{"compound": "orthorhombic Zr3GeO", "space_group": "#63", "method": "r²SCAN+rVV10", "E_f [eV per atom]": -1.7}